First-principles data

Eu3Pt2 (R-3), substitutional Sr on the Eu site (10-fold site), site fraction 1/18
functional: GGA-PBEsol
cell parameter a: 8.845 Å
c-axis length: 17.05 Å
⟨d⟩ from the doped site to its 10 NNs: 3.248 Å
relative change in mean atomic volume: 0.664 %

LiBa3Ta2O9 (P-3m1), substitutional Ru on the Ta site, site fraction 1/6
functional: r²SCAN
cell parameter a: 5.790 Å
c-axis length: 7.171 Å
⟨d⟩ from the doped site to its 6 NNs: 1.871 Å
relative change in mean atomic volume: -0.922 %

Nb2MnSi2 (P4/mbm)
functional: r²SCAN
remark: not the ground state
cell parameter a: 6.497 Å
c-axis length: 3.559 Å

Mg2SeI2, S substituting for Se in a sheet, 1 in 7
functional: HSE
cell parameter a: 4.011 Å
thickness excluding van der Waals radii: 6.511 Å
⟨d⟩ from the doped site to its 6 NNs: 2.715 Å
relative change in area per atom: -0.600 %